{"compound": "CaCoS2", "space_group": "#59", "method": "PBEsol", "D(E) averaged from about 0.4 eV below to about 0.4 eV above E_F [states/eV per atom]": 0.503}
{"compound": "L21 Ag2InSc", "system": "neutral vacant silver site, 64-atom cell", "method": "PBEsol", "remark": "doubtful", "D(E) averaged from about 0.4 eV below to about 0.4 eV above E_F [states/eV per atom]": 0.457}
{"compound": "BaMoO3", "space_group": "#166", "method": "AM05", "D(E) averaged from about 0.4 eV below to about 0.4 eV above E_F [states/eV per atom]": 0.417, "spin polarization P close to the Fermi level [%]": 28.43, "max. atomic spin moment m_s [Bohr magnetons]": 0.819}
{"compound": "Co3Pt2Ni3", "space_group": "P-4m2", "system": "Fe substituting for Co (next to 2 Co, 6 Ni and 4 Pt), 1 in 12", "method": "r2SCAN", "D(E) averaged from about 0.4 eV below to about 0.4 eV above E_F [states/eV per atom]": 0.816, "spin polarization P close to the Fermi level [%]": -66.37, "net spin magnetic moment per cell [Bohr magnetons]": 37.19, "max. atomic spin moment m_s [Bohr magnetons]": 3.177}
{"compound": "AsBa2", "space_group": "#225", "system": "neutral antisite barium on the arsenic sublattice, 24-atom cell", "method": "HSE06", "D(E) averaged from about 0.4 eV below to about 0.4 eV above E_F [states/eV per atom]": 0.531}
{"compound": "Se4TiZr", "space_group": "#10", "system": "bismuth-for-selenium substitution (next to 2 Ti and 1 Zr), 6.25% Bi", "method": "HSE06+D3(BJ)", "D(E) averaged from about 0.4 eV below to about 0.4 eV above E_F [states/eV per atom]": 0.224}
{"compound": "CN5Ta5W", "space_group": "#6", "system": "neutral vacant tantalum site (site 5 of 5), 24-atom cell", "method": "BEEF-vdW", "D(E) averaged from about 0.4 eV below to about 0.4 eV above E_F [states/eV per atom]": 0.248}
{"compound": "Pd12W", "space_group": "#204", "system": "cobalt-for-palladium substitution, 1 in 24", "method": "SOGGA", "D(E) averaged from about 0.4 eV below to about 0.4 eV above E_F [states/eV per atom]": 1.111, "spin polarization P close to the Fermi level [%]": -11.39, "net spin magnetic moment per cell [Bohr magnetons]": 2.804, "max. atomic spin moment m_s [Bohr magnetons]": 2.032}
{"compound": "L12 Ni3Si", "system": "cadmium-for-nickel substitution, 1 in 24", "method": "AM05", "D(E) averaged from about 0.4 eV below to about 0.4 eV above E_F [states/eV per atom]": 0.491}
{"compound": "GeN2SiV4", "space_group": "#187", "method": "HSE06", "remark": "doubtful: the k-mesh, or the interpolation on it, may be too coarse", "D(E) averaged from about 0.4 eV below to about 0.4 eV above E_F [states/eV per atom]": 0.578}
{"compound": "ZrTi2VN4", "space_group": "F222", "system": "neutral Ti-on-V antisite, 32-atom cell", "method": "PBEsol", "D(E) averaged from about 0.4 eV below to about 0.4 eV above E_F [states/eV per atom]": 0.491, "spin polarization P close to the Fermi level [%]": -0.88, "net spin magnetic moment per cell [Bohr magnetons]": 0.144, "max. atomic spin moment m_s [Bohr magnetons]": 0.713}
{"compound": "Al4CuNi2Pt", "space_group": "#47", "system": "iron-for-nickel substitution (site 2 of 2), 1 in 8", "method": "r2SCAN", "D(E) averaged from about 0.4 eV below to about 0.4 eV above E_F [states/eV per atom]": 0.322, "spin polarization P close to the Fermi level [%]": -0.52, "net spin magnetic moment per cell [Bohr magnetons]": 1.363, "max. atomic spin moment m_s [Bohr magnetons]": 1.558}